Ti4Ag3Au5 (space group I4mm), I4mm ordered phase, 60% dissimilar pairs by DFT (r2SCAN) => average volume per atom 17.3 Å³ per atom
hcp Lu, uniaxial strain ε = -0.75% along [11-20] by SevenNet-l3i5 (machine-learned potential) (remark: without LO-TO splitting) => maximum zone-center phonon frequency (no LO-TO splitting) 94 cm-1